r2SCAN run on hexagonal UPH [P-6m2, no. 187] finished: absorptive part of the interband relative permittivity at 0.5 eV = 14, absorptive part of the interband relative permittivity at 0.75 eV = 10, absorptive part of the interband relative permittivity at 1 eV = 8.1, absorptive part of the interband relative permittivity at 1.25 eV = 8.5, absorptive part of the interband relative permittivity at 1.5 eV = 7.6, absorptive part of the interband relative permittivity at 2 eV = 13
r2SCAN run on hexagonal VSi2 finished: absorptive part of the interband relative permittivity at 0.5 eV = 29, absorptive part of the interband relative permittivity at 0.75 eV = 16, absorptive part of the interband relative permittivity at 1 eV = 14, absorptive part of the interband relative permittivity at 1.25 eV = 13, absorptive part of the interband relative permittivity at 1.5 eV = 19, absorptive part of the interband relative permittivity at 2 eV = 23